{"formula": "LiB4Ge", "sg": "Pmmm, no. 47", "xc": "MS2", "density of states within about 0.4 eV of the Fermi level [states/eV per atom]": 0.247}
{"formula": "PdNi7Ge4Si4", "sg": "Pm, no. 6", "xc": "r2SCAN+rVV10", "density of states within about 0.4 eV of the Fermi level [states/eV per atom]": 0.287}
{"formula": "Pt4Te7S", "sg": "P3m1", "xc": "LDA", "density of states within about 0.4 eV of the Fermi level [states/eV per atom]": 0.380}
{"formula": "NbWS4", "case": "Ta at the Nb position (Ta(Nb)) in a sheet, 1 in 6", "xc": "PBEsol", "density of states within about 0.4 eV of the Fermi level [states/eV per atom]": 0.429}
{"formula": "NbWS2Se2", "sg": "P-6m2, no. 187", "case": "neutral antisite W on the Nb sublattice (W(Nb)), 24-atom cell", "xc": "GFN1-xTB (tight binding)", "density of states within about 0.4 eV of the Fermi level [states/eV per atom]": 0.417}
{"formula": "Si8C7Ge", "sg": "Pm, no. 6", "case": "neutral C-site vacancy (V(C)) (site 1 of 7), 32-atom cell", "xc": "optB88-vdW", "density of states within about 0.4 eV of the Fermi level [states/eV per atom]": 0.096}
{"formula": "ordered Sn0.5Ge0.25Si0.25", "sg": "P3m1, no. 156", "case": "neutral Sn-site vacancy (V(Sn)) (next to 1 Ge and 3 Si), 32-atom cell", "xc": "PBEsol", "density of states within about 0.4 eV of the Fermi level [states/eV per atom]": 0.268}
{"formula": "ordered Hf0.8Ti0.2C", "sg": "C2/m, no. 12", "xc": "vdW-DF2", "density of states within about 0.4 eV of the Fermi level [states/eV per atom]": 0.149}